Computed values

H-terminated Ge(110) (one H per surface Ge atom), etch step (*Ge)(*GeH)2Ge(CH3) + HCl(g) → (*Ge)(*GeH)GeCl(CH3) + *GeH2 (HCl breaking the Ge-Ge chain bond), supercell cross-section 1.36 nm² by transition-state theory on r2SCAN+rVV10 (remark: this method missed its lab check on barriers; a lower path may exist) -> log10 reaction rate (s⁻¹ per free site, from gas, 1 Torr, 25 °C) -24.1, log10 reaction rate (s⁻¹ per free site, from gas, 1 Torr, 250 °C) -12.2, log10 reaction rate (s⁻¹ per free site, from gas, 1 Torr, 600 °C) -5.7, log10 of the rate constant in s⁻¹ for reaction from the adsorbed state at 25 °C -17.4, log10 of the rate constant in s⁻¹ for reaction from the adsorbed state at 250 °C -4.7
Si(110), with one H on each top Si atom, etch step (*Si)(*SiH)2SiI + I2(g) → (*Si)(*SiH)SiI2 + *SiHI (I2 breaking the Si-Si chain bond), 1.25 nm² cell by transition-state theory on rev-vdW-DF2//r2SCAN+rVV10 (remark: r2SCAN+rVV10 missed its lab check on barriers; a lower path may exist) -> log10 reaction rate (s⁻¹ per free site, from gas, 1 Torr, 25 °C) -31.8, log10 reaction rate (s⁻¹ per free site, from gas, 1 Torr, 250 °C) -17.7, log10 reaction rate (s⁻¹ per free site, from gas, 1 Torr, 600 °C) -10.0, log10 of the rate constant in s⁻¹ for reaction from the adsorbed state at 25 °C -28.8, log10 of the rate constant in s⁻¹ for reaction from the adsorbed state at 250 °C -11.4, log10 of the rate constant in s⁻¹ for reaction from the adsorbed state at 600 °C -2.1
α-cristobalite SiO2(101) surface with 4.9 single silanol groups/nm², reaction O-H* + WCl6 → O-WCl5* + HCl (first ligand exchange), slab area 1.63 nm² per cell by transition-state theory on RPBE//r2SCAN+rVV10 (remark: r2SCAN+rVV10 missed its lab check on barriers; a lower path may exist) -> log10 reaction rate (s⁻¹ per free site, from the gas, 1 Torr, 100 °C) -21.1, log10 reaction rate (s⁻¹ per free site, from the gas, 1 Torr, 200 °C) -16.6, log10 reaction rate (s⁻¹ per free site, from the gas, 1 Torr, 300 °C) -13.6, log10 reaction rate (s⁻¹ per free site, from the gas, 1 Torr, 400 °C) -11.5
zinc-blende ZnS(110), with one H2S for each top Zn, a third of them split into SH and H, reaction S-H* + TiCl4 → S-TiCl3* + HCl (first ligand exchange), 1.22 nm² cell by transition-state theory on rev-vdW-DF2//r2SCAN+rVV10 (remark: r2SCAN+rVV10 missed its lab check on barriers; the reference surface relaxed to a lower form) -> base-10 logarithm of the per-site rate (s⁻¹, per free site) of barrier crossing from the gas at 1 Torr and 100 °C -2.0, base-10 logarithm of the per-site rate (s⁻¹, per free site) of barrier crossing from the gas at 1 Torr and 200 °C -1.4, base-10 logarithm of the per-site rate (s⁻¹, per free site) of barrier crossing from the gas at 1 Torr and 300 °C -1.0, base-10 logarithm of the per-site rate (s⁻¹, per free site) of barrier crossing from the gas at 1 Torr and 400 °C -0.7, log10 of the rate constant in s⁻¹ from the adsorbed state at 100 °C 3.4, log10 of the rate constant in s⁻¹ from the adsorbed state at 200 °C 5.3
amorphous Si3N4 with 4.3 NH2 and 4.3 NH per nm², etch step (*N)2(*NH)Si(NH2) + HF(g) → (*N)2SiF(NH2)···*NH2 (HF adding across the Si-N back bond (to *NH), with a neighbouring group of the surface as the proton's relay), at the Si that starts bonded to N at 1.71, N at 1.71, N at 1.81 and N at 1.85 Å, 1.16 nm² cell by transition-state theory on r2SCAN+rVV10 (remark: this method missed its lab check on barriers; a higher saddle may lie on the way; its edge-sharing tetrahedra may be unusually reactive; one patch of a glass that a learned potential made; one site of one small amorphous model; the saddle covers only a later part of the step; the surface is metastable, as it has a lower form) -> log10 reaction rate (s⁻¹ per free site, from gas, 1 Torr, 250 °C) -4.6, log10 reaction rate (s⁻¹ per free site, from gas, 1 Torr, 600 °C) -1.8, log10 of the rate constant in s⁻¹ for reaction from the adsorbed state at 25 °C -13.4, log10 of the rate constant in s⁻¹ for reaction from the adsorbed state at 250 °C -1.9, log10 of the rate constant in s⁻¹ for reaction from the adsorbed state at 600 °C 4.3
4H-SiC(000-1) with a single hydrogen atom chemisorbed on each first-layer C atom, etch step (*Si)3CH + CF3(g) → (*Si)3C• + CHF3(g) (CF3• taking H), supercell cross-section 0.98 nm² by transition-state theory on HSE06-D3(BJ)//r2SCAN+rVV10 (remark: this method missed its lab check on barriers; on the hexagonally stacked one of this polytype's two terraces; semilocal DFT tends to lower or remove radicals' barriers) -> log10 reaction rate (s⁻¹ per free site, from gas, 1 Torr, 25 °C) 3.1, log10 reaction rate (s⁻¹ per free site, from gas, 1 Torr, 250 °C) 2.8, log10 reaction rate (s⁻¹ per free site, from gas, 1 Torr, 600 °C) 2.9, log10 of the rate constant in s⁻¹ for reaction from the adsorbed state at 25 °C 10.8, log10 of the rate constant in s⁻¹ for reaction from the adsorbed state at 250 °C 11.4